Calculated properties

TiVMoSnS8 (space group P2/m) was studied in rVV10, where its νH equals 0.253. Li5NBr2 (space group Immm) (pressure: 12 GPa) was studied in LDA, where its calculated minimum vertical band gap equals 2.207 eV.